Computed values

compound; system; method; vacuum-referenced VBM of the slab's upper half [eV]; conduction band minimum of the slab's upper half relative to vacuum [eV]
initially bare anatase TiO2(101), after replacing 2.6 O per nm² by S; 1.16 nm² slab cell; r²SCAN+rVV10; -6.89; -5.42